- an adatom of Cs on free-standing monolayer h-BN: HSE06 (remark: a further charge may be stable) ground-state charge for electron chemical potential at midgap 1 e, largest stable q (signed) 1 e, stable charge state, min. 0.00 e
- Se on S's site beside a vacancy of S in the same plane in free-standing monolayer 2H-MoS2: r²SCAN+rVV10 ground-state charge for electron chemical potential at midgap 0.00 e